- monoclinic HfO2 (space group #14), nearest-neighbor Si_Hf–V_O pair, on the O site with 3 Hf neighbours at a mean 2.08 Å, net spin 0 μB at charge +2 and 1 μB at charge +1: HISS (remark: one charge is never the lowest (negative U)) mass-weighted displacement ΔQ between the charge states (+2/+1) 4.90 amu^½ Å, largest displacement of an atom between the charge states (+2/+1) 0.41 Å
- GaN, nearest-neighbor Mg_Ga–V_N pair, net spin 0 μB at charge +2 and 1 μB at charge +1: HISS (remark: one charge is never the lowest (negative U)) mass-weighted displacement ΔQ between the charge states (+2/+1) 3.68 amu^½ Å, largest displacement of an atom between the charge states (+2/+1) 0.23 Å
- H interstitial near the o-HfO2(100)/a-SiO2 interface, 6.1 Å into the orthorhombic HfO2 from interface 2, bonded to 1 O at charge +1, bonded to 2 Hf at charge -1: HSE06 (remark: one site in one model; its depth differs with its charge; this method missed its lab check; includes rebonding) mass-weighted displacement ΔQ between the charge states (+1/-1) 8.0 amu^½ Å
- 4H-SiC (space group P63mc), C on Si's site next to a vacancy of Si, on the hexagonal site of Si and the hexagonal site of Si, net spin 1 μB at charge +1 and 0 μB at charge 0: HISS (remark: the same atoms are lower as another defect; may be a broken-symmetry spin state; the spin is unsure) mass-weighted displacement ΔQ between the charge states (+1/0) 1.77 amu^½ Å, largest displacement of an atom between the charge states (+1/0) 0.31 Å
- beta-Si3N4 (space group #176), nearest-neighbor Hf_Si–V_N pair, on the N site with 3 Si neighbours at a mean 1.73 Å, net spin 1 μB at charge 0 and 0 μB at charge -1: r2SCAN mass-weighted displacement ΔQ between the charge states (0/-1) 1.59 amu^½ Å, largest displacement of an atom between the charge states (0/-1) 0.11 Å
- monoclinic Ga2O3, nearest-neighbor Mg_Ga–V_Ga pair, on the Ga site with 4 O neighbours at a mean 1.84 Å and the Ga site with 6 O neighbours at a mean 2.00 Å, net spin 2 μB at charge -2 and 1 μB at charge -3, in a metastable form at charge -3: HSE06 (remark: the pair isn't bound at some charges; its two charges lie on unlike sites) mass-weighted displacement ΔQ between the charge states (-2/-3) 2.42 amu^½ Å, largest displacement of an atom between the charge states (-2/-3) 0.17 Å
- SiO2/Si(111) interface with a nearby oxygen vacancy, 0.6 Å into the amorphous SiO2 from interface 1, at a site bonded to 2 Si: HSE06 (remark: one site in one model; one charge is only metastable; this method missed its lab check; includes rebonding) mass-weighted displacement ΔQ between the charge states (+2/0) 11.8 amu^½ Å
- Si, nearest-neighbor Bi_Si–Bi_Si pair, net spin 0 μB at charge +2 and 1 μB at charge +1: DD-r2SCAN (remark: one charge is never the lowest (negative U); the pair isn't bound at some charges) mass-weighted displacement ΔQ between the charge states (+2/+1) 0.67 amu^½ Å, largest displacement of an atom between the charge states (+2/+1) 0.04 Å
- interstitial H near the interfaces of the Hf0.5Zr0.5O2/SiO2 stack on Si(001), 3.1 Å into the amorphous Hf0.5Zr0.5O2 from interface 2, the first interface of SiO2 with Hf0.5Zr0.5O2, bonded to 1 O at charge +1, bonded to 2 Hf + 1 Zr at charge -1: HSE06 (remark: one site in one model; a metastable level; the H stays a proton, with its electrons on the stack's own atoms; this method missed its lab check; includes rebonding) mass-weighted displacement ΔQ between the charge states (0/-1) 19.1 amu^½ Å
- InGaZnO4 (space group #10), nearest-neighbor Al_Ga–V_Ga pair, with its cations ordered, net spin 1 μB at charge -2 and 0 μB at charge -3, in a metastable form at charge -3: HSE06 mass-weighted displacement ΔQ between the charge states (-2/-3) 4.54 amu^½ Å, largest displacement of an atom between the charge states (-2/-3) 0.34 Å
- missing O atom near the interface of a SiO2 film on GaN(1-100), 1.5 Å into the amorphous SiO2 from interface 1, at a site bonded to 2 Si: HSE06 (remark: one site in one model; the defect moves or rebonds away from this site; this method missed its lab check; includes rebonding) mass-weighted displacement ΔQ between the charge states (+2/0) 11.0 amu^½ Å
- wurtzite BeO (space group #186), Li_Be, net spin 1 μB at charge 0 and 0 μB at charge -1: HSE06 mass-weighted displacement ΔQ between the charge states (0/-1) 1.05 amu^½ Å, largest displacement of an atom between the charge states (0/-1) 0.23 Å
- oxygen interstitial close to the amorphous HfO2/amorphous InGaZn4O7 interface, 0.5 Å into the amorphous InGaZn4O7 from interface 1, bonded to 2 O at charge +2, bonded to 2 Hf + 1 Zn at charge -2: HSE06 (remark: one site in one model; includes a wider rearrangement of the stack; the defect moves or rebonds away from this site; this method missed its lab check; includes rebonding) mass-weighted displacement ΔQ between the charge states (0/-2) 9.3 amu^½ Å
- monoclinic ZrO2, Ti_Zr, net spin 1 μB at charge -1 and 2 μB at charge -2: HSE06 mass-weighted displacement ΔQ between the charge states (-1/-2) 1.31 amu^½ Å, largest displacement of an atom between the charge states (-1/-2) 0.12 Å
- rutile TiO2 (space group #136), Cr_Ti, net spin 0 μB at charge +2 and 1 μB at charge +1: r2SCAN (remark: depends on the cell's size) mass-weighted displacement ΔQ between the charge states (+2/+1) 3.30 amu^½ Å, largest displacement of an atom between the charge states (+2/+1) 0.18 Å
- H_i near the Al2SiO5/GaN(0001) interface, 5.1 Å into the GaN from interface 2, the N face, (000-1), of GaN against Al2SiO5, bonded to 1 N at charge +1, bonded to 3 Ga at charge -1: HSE06 (remark: one site in one model; this method missed its lab check; includes rebonding) mass-weighted displacement ΔQ between the charge states (+1/-1) 10.0 amu^½ Å
- InP, Cu_In, net spin 2 μB at charge 0 and 1 μB at charge -1: HISS mass-weighted displacement ΔQ between the charge states (0/-1) 2.12 amu^½ Å, largest displacement of an atom between the charge states (0/-1) 0.09 Å
- H interstitial near the interface of SiO2 and Si0.5Ge0.5(001) strained to Si, 5.4 Å into the amorphous SiO2 from interface 1, bonded to 1 O at charge +1, bonded to 1 Si at charge -1: HSE06 (remark: one site in one model; its depth differs with its charge; this method missed its lab check; includes rebonding) mass-weighted displacement ΔQ between the charge states (+1/-1) 9.7 amu^½ Å
- interstitial gallium near the interface between amorphous SiO2 and amorphous InGaZnO4 in model 2, 2.3 Å into the amorphous SiO2 from interface 2, bonded to 4 O at charge +3, bonded to 1 O at charge +1: HSE06 (remark: one site in one model; a metastable level; its depth differs with its charge; this method missed its lab check; includes rebonding) mass-weighted displacement ΔQ between the charge states (+2/+1) 22.6 amu^½ Å
- hexagonal La2O3 (space group P-3m1), Bi on La's site, net spin 0 μB at charge +2 and 1 μB at charge +1: DD-r2SCAN (remark: one charge is never the lowest (negative U)) mass-weighted displacement ΔQ between the charge states (+2/+1) 12.28 amu^½ Å, largest displacement of an atom between the charge states (+2/+1) 1.13 Å
- alpha-quartz SiO2 (space group P3221), Zr on Si's site next to Zr on Si's site, net spin 1 μB at charge +1 and 0 μB at charge 0: DD-r2SCAN (remark: it has rearranged away from the named sites; the pair isn't bound at some charges) mass-weighted displacement ΔQ between the charge states (+1/0) 8.77 amu^½ Å, largest displacement of an atom between the charge states (+1/0) 0.65 Å
- N on O's site near the interface of Al2O3 on GaN(0001), 1.8 Å into the amorphous Al2O3 from interface 2, the N face, (000-1), of GaN against Al2O3, at a site bonded to 3 Al: HSE06 (remark: one site in one model; includes a wider rearrangement of the stack; this method missed its lab check; includes rebonding) mass-weighted displacement ΔQ between the charge states (+2/0) 9.8 amu^½ Å
- alpha-Al2O3 (space group #167), nearest-neighbor Ga_Al–V_O pair, net spin 1 μB at charge -1 and 0 μB at charge -2: HISS mass-weighted displacement ΔQ between the charge states (-1/-2) 3.49 amu^½ Å, largest displacement of an atom between the charge states (-1/-2) 0.36 Å
- extra oxygen atom in an interstitial position near the Al2O3/SiC(0001) boundary (4H polytype), 5.2 Å into the amorphous Al2O3 from interface 2, the C face, (000-1), of 4H-SiC against Al2O3, bonded to 2 Al at charge 0, bonded to 3 Al at charge -2: HSE06 (remark: one site in one model; the defect moves or rebonds away from this site; its depth differs with its charge; this method missed its lab check; includes rebonding) mass-weighted displacement ΔQ between the charge states (0/-2) 18.3 amu^½ Å